HSE06 gives W(C) in carbon (C) [Fd-3m] (q = -1, spin S = 1/2) (remark: rough, as its electronic state depends on the k-points; the force constants are rough) a harmonic tungsten–carbon stretch constant for the 4 closest carbon atoms of 36.7 eV/Å².